Calculated properties

HSE06 ΔSCF on r²SCAN+rVV10 geometries run on amorphous SiO2 with 4.1 F per nm², Hf atom (bonded to 4 N, and to O of the surface) of intact adsorbed Hf(NEtMe)4, coverage 0.69 per nm² (remark: not checked against measurements; one small patch, and a learned potential made the glass; the surface is metastable, as it has a lower form; less sure for a transition metal in a compound) finished: Hf 4f7/2 binding energy shift relative to Hf bonded to 4 N in gas-phase Hf(NEtMe)4 = 1.12 eV
RPBE//rev-vdW-DF2 run on AlCl3 adsorbed on Al/Rh-terminated RhAl(110) precovered with 11.9 F per nm², 1.01 nm² cell (remark: the same calculation in rev-vdW-DF2 missed its lab check on clean surfaces; the surface itself rearranges; the layer rearranges into a lower form than its reference; an adsorbed state may be short-lived; it may split as it lands; may include a further rebuilding of the surface) finished: adsorption energy ΔE_ads (exothermic negative) = 0.14 eV
ωB97X-D3(BJ) run on transition state of the gas-phase protolysis YCp3 + HCOOH → Y(HCOO)Cp2 + CpH, on the singlet surface finished: magnitude of the imaginary wavenumber = 1377 1/cm, Hirshfeld fragment charge (first reactant) = 0.08 e
r2SCAN meta-GGA run on cubic diamond (C), Pt_C, total magnetization (μB): 0 for q = +2, 1 for q = +1 (remark: this method missed its lab check) finished: charge-state transition level (+2/+1) referenced to the VBM = 0.83 eV, charge-state transition level (+2/+1) under the CBM = 3.53 eV
DFT (PBEsol) run on P42/nmc-phase HfO₂ whose cation sites are 12.5% Gd and whose O sites are 3.12% vacant, the vacancies compensating the dopant, 0% biaxial strain relative to the polar phase's (111) plane, lowest-energy orientation for this phase, one Hf₂₈Gd₄O₆₂ SQS cell (remark: not checked against measurements; the tetragonal cell is distorted, and is tetragonal only on average) finished: shortest pseudocubic lattice parameter = 5.117 Å, second-longest pseudocubic lattice parameter = 5.125 Å, length of the longest pseudocubic cell edge = 5.126 Å
CCSD(T)//ωB97X-D3(BJ) run on SiF₄ + HBr → SiBrF₃ + HF (gas-phase protonolysis) finished: 298 K reaction enthalpy = 69.6 kJ mol⁻¹
r2SCAN meta-GGA run on P substituting for Si at the coincidence interface of tetragonal WSi2(110) with N-terminated TiN(111), one solute atom per 0.71 nm², matched at 4:9 surface cells, rotated by 0.2°, TiN strained by 1.2% and 0.4% (remark: this method missed its lab check; an idealized interface, with no sites tried inside the TiN; the fracture surfaces are metastable) finished: solute-induced change in the work of separation per solute atom in the Rice-Wang model, solute on the WSi₂ side after fracture (negative = embrittling) = -1.05 eV, segregation-induced change in W_sep per unit area (solute staying on the WSi₂ fracture surface) = -0.24 J m⁻²
r2SCAN meta-GGA run on a-InGaZnO (In:Ga:Zn = 1:3:2), Zn atom (bonded to 4 O; 3.98 Å from the defect) at an O vacancy holding one H (charge -1; as H on metal; the missing O was bonded to 2 Ga and 2 Zn; nearest metals Ga at 1.8 Å, Zn at 2.2 Å, Ga at 2.4 Å, Zn at 3.3 Å and Ga at 3.6 Å) (remark: not checked against measurements; a learned potential made the glass; metals trap two of the electrons, and in HSE06 such forms are almost never as stable as charge +1; without the cell's charged background, about 0.2 eV higher per unit of positive charge; with the core hole its sign may differ) finished: Zn 1s binding energy shift in the initial-state approximation, relative to the Zn mean in the pristine film = 0.27 eV, Zn 1s binding energy shift in the initial-state approximation, relative to the same atom without the defect = 0.02 eV
transition-state theory on HSE06-D3(BJ)//r²SCAN+rVV10 run on AlN(101̄0) with every surface Al capped by one NH₂ and every surface N by one H, reaction N-AlEt2* + NH2 → N-AlEt(CH2CH2)* + NH3 (hydrogen abstraction by a radical; following N-H* + AlEt3 → N-AlEt2* + C2H6; the grafted Al is bonded to one N and one NH2 of the surface), simulation box cross-sectional area: 0.93 nm2 (remark: not checked against measurements) finished: log10(kf/s⁻¹) at 300 °C starting from the adsorbed pre-reaction complex = 10.8, log10(kf/s⁻¹) at 400 °C starting from the adsorbed pre-reaction complex = 11.2
r²SCAN+rVV10 run on hydroxylated monoclinic HfO2(-111), with 2.3 terminal OH and 2.3 bridging OH per nm², band of the bend of OH bonded to two Hf (the 2nd highest in wavenumber of 3 such; one mode per cell) at the reacting site after the step O-H* + HfBr4 → O-HfBr3* + HBr, 1.3 nm² cell (remark: such values missed their lab check in r2SCAN+rVV10; the product may have lower forms) finished: harmonic wavenumber = 927 1/cm, harmonic frequency with H replaced by D = 669 1/cm
RPBE//rev-vdW-DF2 run on the reaction HCOOH* → COOH* + H* on Rh(111) precovered with 1.9 (Cp) per nm², 1.57 nm² cell (remark: an adsorbed state may be short-lived) finished: activation energy (Ea) relative to the adsorbed reactant state = 0.57 eV
r²SCAN ΔSCF on r²SCAN+rVV10 geometries run on bare anatase TiO2(101), N atom (bonded to 2 C and Si, and to Ti of the surface) of intact adsorbed SiMe3(NMe2), coverage 0.86 per nm² (remark: not checked against measurements) finished: binding-energy offset of the N 1s XPS peak from that of N bonded to 2 C and one Si in gas-phase N-(trimethylsilyl)dimethylamine = 0.55 eV, initial-state term of the nitrogen 1s core-level shift (CLS), taking nitrogen bonded to 2 C and Si in an isolated (CH₃)₃SiN(CH₃)₂ molecule as zero = 2.14 eV, final-state (relaxation) part of the N 1s binding-energy shift vs N bound to 2 C and one Si in gaseous (dimethylamino)trimethylsilane = -1.59 eV
r²SCAN+rVV10 run on Ir(111)-(2×2)-O (θ = 1/4, fcc sites), Cl atom (bonded to W; Cl-W 2.30 Å) of intact adsorbed WOCl4, surface concentration Γ = 0.98 nm⁻² (remark: partly dissociated, with a bond stretched by over 18%; at best metastable, as a reacted form is lower; a bond of the surface opens) finished: z coordinate relative to the highest non-hydrogen atom of the slab without adsorbate = 3.9 Å
transition-state theory on HSE06-D3(BJ)//r²SCAN+rVV10 with a ωB97M-V cluster correction run on β-Si3N4(0001) with 6.0 NH2 and 6.0 NH per nm², reaction N-Ti(NH2)(NMe2)2* + NH3 → N-Ti(NH2)2(NMe2)* + HNMe2 (co-reactant's ligand exchange; following N-H* + Ti(NMe2)4 → N-Ti(NMe2)3* + HNMe2 and then N-Ti(NMe2)3* + NH3 → N-Ti(NH2)(NMe2)2* + HNMe2; the grafted Ti is bonded to one NH of the surface), 1.50 nm² cell (remark: r2SCAN+rVV10 missed its lab check on barriers) finished: log10(kf/s⁻¹) at 300 °C starting from the adsorbed pre-reaction complex = 3.7, log10(kf/s⁻¹) at 400 °C starting from the adsorbed pre-reaction complex = 4.9
DD-PBE0 run on O vacancy in amorphous In–Si–O with a cation ratio In:Si of 5:1, 23 electron-trapping sites sampled, Fermi level at the CBM (remark: a learned potential made the glass; not checked against measurements) finished: proportion of sites with a stable charge of +2 = 57 %, proportion of sites with a stable charge of 0 = 43 %
rev-vdW-DF2 run on SiF4 adsorbed on Si-terminated tetragonal WSi2(112) precovered with 14.5 Si per nm², 1.24 nm² cell (remark: an adsorbed state may be short-lived; the search may have missed a lower arrangement of the layer) finished: maximum F-Si bond length within the adsorbate = 1.58 Å